Simulation summary

We ran DFT-r2SCAN on a single S atom inserted into amorphous TiSi (mean across models, saddle point controlling the easiest unbounded migration path) (remark: a learned potential made the glass) and found that its minimum S–host separation is 2.21 Å and its CN of S is 5.